We ran r²SCAN+rVV10 on an O atom (in N2O; bonded to N, and to Si of the surface) of reacted N2O (turned into CH3N2O (with CH3 from the slab, on Si)) on α-cristobalite SiO2(101) with 4.9 Si-CH3 per nm² (coverage 0.61 per nm²) (remark: other products may be lower) and found that its bond length O-N is 1.50 Å, its bond length O-Si (to the surface) is 1.66 Å and its height above the adsorbate-free surface's top heavy atom is -0.7 Å.